Simulation summary

[r²SCAN] TiNbBe₄ (111) [F4̄3m], slab: large: adsorption energy of OH by r2SCAN = -1.81 eV
[r²SCAN] Ba2MgMoO6 [Fm-3m], (100) surface, slab: large: adsorption energy of OH by r2SCAN = 0.457 eV
[r²SCAN] Ti₃MnCo₄ (112̄0) [R3̄m]: adsorption energy of OH by r2SCAN = -2.17 eV, adsorption energy of Cl by r2SCAN = -2.50 eV, adsorption energy of Cl less that of OH by r2SCAN = -0.33 eV
[r²SCAN] Ti₃W₂MoB₄ [Amm2] (remark: −3.25 eV on another face): adsorption energy of OH by r2SCAN = -2.43 eV
[r²SCAN] Zr₂InN MAX phase (101̄0), slab: large: adsorption energy of OH by r2SCAN = -1.93 eV
[r²SCAN] fluorite-type lutetium dihydride (111) [Fm3̄m], slab: large: adsorption energy of OH by r2SCAN = -1.59 eV, adsorption energy of OOH by r2SCAN = 2.38 eV, adsorption energy of OH less that of OOH by r2SCAN = -3.964 eV
[r²SCAN] Ti₂Cu (001) [I4/mmm]: adsorption energy of OH by r2SCAN = -2.37 eV
[r²SCAN] Nd₂Ni₂Ag (010) [Cmmm]: adsorption energy of OH by r2SCAN = -1.81 eV, adsorption energy of Cl by r2SCAN = -2.76 eV, adsorption energy of Cl less that of OH by r2SCAN = -0.95 eV